Calculated properties

Crystal, Theory, Remark, Result
the reaction CH2CHCH(CH2)O* → CH2CH(O)CHCH* + H* on Mo(110), harmonic transition-state theory on optB88-vdW//rev-vdW-DF2, the same calculation in rev-vdW-DF2 missed its lab check on barriers, log10 of the forward rate constant in s⁻¹ at 200 °C 9.2; log10 of the forward rate constant in s⁻¹ at 300 °C 9.9; log10 of the forward rate constant in s⁻¹ at 400 °C 10.4; base-10 logarithm of the per-site reverse rate constant in s⁻¹ at 300 °C and unit coverages 3.8
"loss of one H atom from adsorbed CCHCHCHC to the Ru(101̄5) surface, leaving CCHCHCC* and H*", harmonic transition-state theory on RPBE//rev-vdW-DF2, -, log10 of the forward rate constant in s⁻¹ at 200 °C 4.6; log10 of the forward rate constant in s⁻¹ at 300 °C 6.1; log10 of the forward rate constant in s⁻¹ at 400 °C 7.2; base-10 logarithm of the per-site reverse rate constant in s⁻¹ at 300 °C and unit coverages 6.5
"loss of one H atom from adsorbed Rh(CH₂CHCH₂) to the Rh(111) surface, leaving Rh(CH₂CHCH)* and H*", harmonic transition-state theory on rev-vdW-DF2, this method missed its lab check on barriers, log10 of the forward rate constant in s⁻¹ at 200 °C 7.5; log10 of the forward rate constant in s⁻¹ at 300 °C 8.3; log10 of the forward rate constant in s⁻¹ at 400 °C 8.8; base-10 logarithm of the per-site reverse rate constant in s⁻¹ at 300 °C and unit coverages 6.3
dissociation of adsorbed HCN into adsorbed CH and an adsorbed N atom on Si-terminated MnP-type RhSi(011) (axes b < a < c), harmonic transition-state theory on RPBE//rev-vdW-DF2, -, log10 of the forward rate constant in s⁻¹ at 200 °C -12.9; log10 of the forward rate constant in s⁻¹ at 300 °C -8.4; log10 of the forward rate constant in s⁻¹ at 400 °C -5.3; base-10 logarithm of the per-site reverse rate constant in s⁻¹ at 300 °C and unit coverages 3.3; base-10 logarithm of the reactive sticking coefficient at 300 °C -21.4
the reaction CH3C(O)NCH* → CH3C(O)NC* + H* on Ir(111), harmonic transition-state theory on r2SCAN+rVV10//rev-vdW-DF2, "the same calculation in rev-vdW-DF2 missed its lab check on barriers; no saddle, as the path falls straight to the products", log10 of the forward rate constant in s⁻¹ at 200 °C 7.5; log10 of the forward rate constant in s⁻¹ at 300 °C 8.4; log10 of the forward rate constant in s⁻¹ at 400 °C 9.1; base-10 logarithm of the per-site reverse rate constant in s⁻¹ at 300 °C and unit coverages 4.4
elementary step Mo(NH₃)F₆* → Mo(NH₂)F₆* + H* on β-Mo₂N(001) (Mo/N termination), harmonic transition-state theory on optB88-vdW//rev-vdW-DF2, "the same calculation in rev-vdW-DF2 missed its lab check on barriers; the barrier may be too low, as DFT didn't follow the whole path", log10 of the forward rate constant in s⁻¹ at 200 °C -6.5; log10 of the forward rate constant in s⁻¹ at 300 °C -3.4; log10 of the forward rate constant in s⁻¹ at 400 °C -1.3; base-10 logarithm of the per-site reverse rate constant in s⁻¹ at 300 °C and unit coverages -1.7
the reaction MoOCl4* + SiI3* → MoOCl3* + SiClI3* on Si-terminated tetragonal MoSi2(112), harmonic transition-state theory on r2SCAN+rVV10//rev-vdW-DF2, the same calculation in rev-vdW-DF2 missed its lab check on barriers; the surface itself rearranges; a much lower path may exist, "common logarithm of the rate constant of the forward reaction in s⁻¹ per site, at 200 °C and unit coverages -7.1; common logarithm of the rate constant of the forward reaction in s⁻¹ per site, at 300 °C and unit coverages -3.7; common logarithm of the rate constant of the forward reaction in s⁻¹ per site, at 400 °C and unit coverages -1.3"
AlH₃(a) → AlH₂(a) + H(a) on Al₃Sc(111)-Al/Sc, harmonic transition-state theory on optB88-vdW//rev-vdW-DF2, the same calculation in rev-vdW-DF2 missed its lab check on barriers, log10 of the forward rate constant in s⁻¹ at 200 °C 12.9; log10 of the forward rate constant in s⁻¹ at 300 °C 12.9; log10 of the forward rate constant in s⁻¹ at 400 °C 12.9; base-10 logarithm of the per-site reverse rate constant in s⁻¹ at 300 °C and unit coverages 9.8; base-10 logarithm of the reactive sticking coefficient at 300 °C 0.0